Simulation summary

Na<sub>2</sub>HgBr<sub>2</sub>Cl<sub>2</sub> (Cmmm) was studied in DFT (PBEsol), where its E<sub>f</sub> equals -1.29 eV per atom.
Within vdW-DF-cx, La<sub>2</sub>Pd<sub>2</sub>SiAs (P-6m2) (remark: doubtful: it includes the strain energy of another functional's geometry) is found to have an E<sub>f</sub> of -1.07 eV per atom.
Sr<sub>2</sub>CaF<sub>6</sub> (Immm) was studied in DFT (PBEsol), where its E<sub>f</sub> equals -3.95 eV per atom.
Within r²SCAN+D3(BJ), In<sub>3</sub>N<sub>2</sub> (R-3m) is found to have an E<sub>f</sub> of 0.10 eV per atom.
Within optB86b-vdW, Mg<sub>2</sub>Pd (I4/mmm) is found to have an E<sub>f</sub> of -0.51 eV per atom.
Within DFT-LDA, BAl2As3 (P3m1) is found to have an E<sub>f</sub> of -0.11 eV per atom.
Within DFT (PBEsol), ZnCdHg2SeTe3 (Pmm2) is found to have an E<sub>f</sub> of -0.28 eV per atom.
Within optB86b-vdW, MoWB (Cmcm) is found to have an E<sub>f</sub> of -0.31 eV per atom.